First-principles data

At the DFT (r2SCAN) level, S on Si's site at the perfect 60° dislocation in Si (space group Fd-3m) (Burgers vector 1/2⟨110⟩, line along ⟨110⟩, glide plane (111), core structure: glide set, with a 5/7 ring and its core atoms paired along the line, one defect per 15.4 Å of line) shows a distance from S to its nearest atom (at the core, charge 0) of 2.18 Å, a Löwdin charge of S (at the core, charge 0) of -0.19 e, a distance of its best site from the core's centre (charge 0) of 0.9 Å and an excess Voronoi volume of its best site in the clean core (charge 0) of 2.6 %.